Simulation summary

[DFT (LDA)] silver thioarsenate in Pmn21 (remark: doubtful: it includes the strain energy of another functional's geometry): formation energy = -0.09 eV atom⁻¹
[SOGGA] LaPdZn in Pnma (remark: doubtful: it includes the strain energy of another functional's geometry): formation energy = -0.63 eV atom⁻¹